DFT results

| Formula | Space group | Functional | Remark | Result |
|---|---|---|---|---|
| AlSnBrCl₄ | C2/m | r²SCAN+rVV10 | - | electron mass (along b) 0.29 m_e; electron mass (at 16° from [101]) 5.5 m_e; electron mass (at 4° from [10−1]) 39 m_e |
| Ba₃HfSn₂O₉ | P-3m1 | r2SCAN | - | r2SCAN gap without the coupling 3.37 eV |
| LaY₃Pd₁₂ | P4/mmm | r2SCAN | - | formation energy -0.9 eV/atom |
| LaTbS3 | Pnma | r2SCAN | 4f levels left out | energy above hull 1 meV/atom; density 5.55 g/cm³ |